Calculated properties

| Crystal | System | Method | Result |
|---|---|---|---|
| H-capped Si(111) (one H per first-layer Si) functionalized with 7.8 Br per nm² by displacement of H | recoil ejection of SiBr from the surface, T = 0 K, supercell area 1.15 nm², one trajectory following a 16.16 eV outward normal recoil of the whole SiBr species, with its Si atom 2.23 Å deeper than the topmost atom and 3 Si–Si bonds to the surface | r²SCAN molecular dynamics | largest displacement in the slab (as the SiBr comes clear) 0.50 Å |
| (100)-oriented TiN with 2.8 × 10¹⁴ chlorine atoms/cm² added to its bare surface | recoil ejection of TiCl from the surface, TiCl launched as a whole with 8.573 eV along the outward normal, its Ti having 5 bonds to surface N and lying 2.31 Å below the outermost atom, 0.71 nm² surface cell, T = 0 K, single trajectory | r²SCAN molecular dynamics | largest displacement in the slab (as the TiCl comes clear) 0.21 Å |